Zr₂Te₃ (space group R3m, no. 160)
functional: r²SCAN+D4
ΔHf: -1.0 eV/atom